La2YAlO6 (R-3, no. 148), Lu_Y, on 1 of 4 sublattice sites / SevenNet-l3i5+D3(BJ) (machine-learned potential) / energy of substitution -0.72 eV
Sn7Ge2Si7 (P2, no. 3), Bi_Sn (site 4 of 5), on 1 of 14 sublattice sites / r2SCAN / energy of substitution 1.15 eV